Relaxed structures from a DFT study of these cases:
- bulk monoclinic (P21/c) HfO2; clamped to the polar phase's lattice in its (001) plane, twofold axis a along the polar phase's long axis
- bulk rutile RuO2; stress-free
- a shorted capacitor of monoclinic (P21/c) HfO2 (001) between O-ended RuO2(100) electrodes; 8 cation planes thick, clamped to the polar phase's lattice, twofold axis a along the polar phase's long axis, rutile RuO2 strained to fit the film, single domain

They can include metastable forms, forms that only their symmetry keeps from distorting, and reference structures, such as a clean host or a free molecule. Many lattices were held, and may come from another functional. Learned potentials proposed many of the starting structures, and made any amorphous part.

A periodic stack of film and electrode (48 Hf, 156 O and 30 Ru atoms), relaxed in r2SCAN+rVV10 with its third lattice vector free:
234
Lattice="5.2214 0 0 0 15.0354 0 1.4301 -1.5849 32.7191" pbc="T T T"
Hf 0.19 4.721 0.123
Hf 2.748 7.281 0.145
O 2.074 3.996 0.191
Hf 2.897 2.17 0.273
O 1.856 14.115 0.394
O 4.773 2.881 0.604
O 1.448 8.754 0.581
O 3.862 10.815 0.956
O 3.92 5.729 1.173
O 4.026 0.593 1.274
O 1.344 1.235 1.358
O 1.295 6.163 1.373
O 1.163 11.193 1.356
O 3.675 8.163 1.809
O 3.424 13 2.007
Hf 2.39 9.8 2.263
O 3.129 2.832 2.422
Hf 2.469 4.72 2.437
Hf 2.415 14.735 2.385
Hf 5.006 1.987 2.683
Hf 5.058 6.956 2.735
Hf 4.992 11.931 2.695
O 0.668 3.816 2.857
O 0.808 13.648 2.971
O 1.009 8.563 3.11
O 3.895 10.381 3.657
O 3.871 0.367 3.769
O 3.9 5.432 3.757
O 1.339 0.904 3.907
O 1.383 10.915 3.919
O 1.401 5.915 3.962
O 4.345 7.715 4.593
O 4.516 2.617 4.711
O 4.419 12.64 4.664
Hf 0.228 4.387 4.928
Hf 0.252 9.406 4.916
Hf 0.215 14.409 4.9
Hf 2.848 1.547 5.282
Hf 2.842 11.555 5.32
Hf 2.843 6.568 5.366
O 1.887 3.336 5.474
O 1.82 13.298 5.545
O 1.752 8.254 5.655
O 3.979 -0.013 6.32
O 3.992 5.025 6.326
O 3.972 10.011 6.309
O 1.273 0.528 6.487
O 1.268 5.53 6.537
O 1.262 10.549 6.52
O 3.411 2.24 7.243
O 3.464 7.282 7.286
O 3.418 12.26 7.275
Hf 2.417 3.987 7.487
Hf 2.4 9.016 7.53
Hf 2.403 14.016 7.482
Hf 5.012 1.138 7.889
Hf 5.03 6.157 7.948
Hf 5.011 11.167 7.927
O 0.802 2.903 8.097
O 0.809 12.913 8.139
O 0.841 7.887 8.206
O 3.876 -0.409 8.9
O 3.872 4.619 8.9
O 3.888 9.619 8.928
O 1.363 0.13 9.085
O 1.38 5.13 9.112
O 1.375 10.158 9.114
O 4.41 1.862 9.808
O 4.449 6.846 9.916
O 4.442 11.871 9.875
Hf 5.442 3.591 10.064
Hf 5.46 8.61 10.124
Hf 5.461 13.617 10.087
Hf 2.851 0.733 10.484
Hf 2.833 5.761 10.526
Hf 2.847 10.767 10.531
O 1.788 2.467 10.726
O 1.833 12.524 10.74
O 1.84 7.509 10.77
O 3.983 4.218 11.476
O 3.977 9.221 11.527
O 3.989 14.236 11.494
O 1.279 -0.262 11.705
O 1.258 4.723 11.686
O 1.271 9.761 11.693
O 3.498 1.495 12.359
O 3.363 6.413 12.54
O 3.43 11.487 12.469
Hf 2.408 3.181 12.647
Hf 2.402 8.202 12.732
Hf 2.409 13.23 12.694
Hf 4.998 0.343 13.098
Hf 5.023 5.362 13.085
Hf 5.035 10.375 13.113
O 0.733 7.134 13.301
O 0.904 2.035 13.42
O 0.831 12.144 13.35
O 3.85 3.835 14.051
O 3.911 8.846 14.107
O 3.867 13.871 14.096
O 1.379 9.383 14.244
O 1.351 4.318 14.255
O 1.355 -0.631 14.358
O 4.243 1.186 14.905
O 4.442 11.138 15.043
O 4.583 5.934 15.156
Hf 5.414 2.795 15.279
Hf 5.464 7.764 15.329
Hf 5.478 12.854 15.319
Hf 2.781 5.032 15.576
O 2.121 6.92 15.589
Hf 2.834 10.052 15.628
Hf 2.86 -0.05 15.752
O 1.826 11.787 16.007
O 1.578 1.59 16.203
O 3.954 3.588 16.64
O 3.905 8.518 16.656
O 1.223 9.159 16.738
O 4.085 13.592 16.661
O 1.33 4.022 16.839
O 1.386 13.973 17.059
O 3.801 0.997 17.433
O 5.698 6.872 17.407
O 3.393 10.673 17.619
Hf 2.352 7.583 17.739
O 3.174 5.757 17.819
Hf 2.502 2.471 17.867
Hf 5.059 5.031 17.888
Hf 2.323 12.281 18.069
Hf 5.025 9.528 18.18
Hf 5.096 -0.297 18.263
O 5.719 11.38 18.615
O 1.469 1.03 18.963
O 4.904 3.394 19.141
O 3.636 13.437 19.091
O 1.323 8.597 19.244
O 3.832 8.285 19.417
O 5.729 5.759 19.739
O 2.321 3.322 19.759
O 0.891 13.626 19.866
O 4.168 0.726 20.033
O 2.417 11.095 20.049
Ru 5.872 3.989 20.641
Ru 2.471 1.496 20.674
Ru 4.194 6.635 20.686
Ru 2.426 9.223 20.689
Ru 5.98 11.834 20.7
Ru 4.341 -1.007 20.848
O 2.559 7.366 21.444
O 6.066 2.245 21.516
O 4.319 4.844 21.503
O 6.053 9.97 21.503
O 2.654 -0.241 21.566
O 4.278 12.254 21.596
O 1.674 4.777 22.1
O 5.205 7.359 22.087
O 3.446 2.28 22.161
O 3.438 9.819 22.179
O 5.242 -0.209 22.336
O 1.672 12.365 22.316
Ru 1.572 6.572 22.941
Ru 3.307 4.072 22.979
Ru 5.069 9.117 22.976
Ru 1.655 -0.898 23.101
Ru 5.085 1.594 23.064
Ru 3.309 11.575 23.092
O 3.19 5.865 23.799
O 1.475 8.358 23.799
O 1.509 0.893 23.92
O 4.948 3.381 23.862
O 4.951 10.869 23.89
O 3.261 13.378 23.931
O 2.348 3.367 24.523
O 5.822 5.848 24.467
O 4.083 8.35 24.466
O 2.326 10.856 24.54
O 4.102 0.892 24.581
O 5.862 13.425 24.591
Ru 4.194 6.567 25.304
Ru 2.444 9.063 25.32
Ru 4.231 -0.888 25.414
Ru 2.485 1.611 25.428
Ru 5.949 4.089 25.366
Ru 5.949 11.605 25.367
O 6.034 9.786 26.144
O 4.329 4.81 26.209
O 2.576 7.284 26.152
O 4.349 12.354 26.194
O 2.593 -0.174 26.268
O 6.078 2.329 26.265
O 5.167 7.284 26.814
O 3.413 9.833 26.804
O 1.726 12.342 26.843
O 5.201 -0.183 26.934
O 3.488 2.313 26.933
O 1.728 4.796 26.87
Ru 5.019 9.075 27.637
Ru 3.367 11.636 27.644
Ru 1.591 6.583 27.669
Ru 1.607 -0.941 27.758
Ru 5.106 1.604 27.791
Ru 3.37 4.105 27.754
O 1.432 8.385 28.399
O 5.004 10.846 28.419
O 1.473 0.817 28.647
O 5.004 3.4 28.631
O 3.23 5.897 28.571
O 3.239 13.392 28.554
O 2.398 10.958 29.139
O 2.359 3.331 29.23
O 5.831 5.931 29.217
O 4.019 8.418 29.169
O 5.846 13.238 29.23
O 4.12 0.808 29.289
Ru 2.332 9.186 29.889
Ru 4.252 -1.049 30.043
Ru 2.485 1.538 30.049
Ru 5.919 11.374 30.036
Ru 6.027 4.187 30.091
Ru 4.203 6.681 30.058
O 2.505 7.449 30.701
O 4.26 12.114 30.684
O 5.782 9.582 30.872
O 6.168 2.415 30.991
O 4.355 4.852 30.97
O 2.848 -0.113 31.316
O 5.357 -0.427 31.487
O 1.772 4.779 31.592
O 3.039 9.771 31.646
O 5.206 7.142 31.77
O 6.181 11.827 32.118
Hf 1.583 8.464 32.472
Hf 1.655 -1.358 32.551
Hf 4.358 10.923 32.665
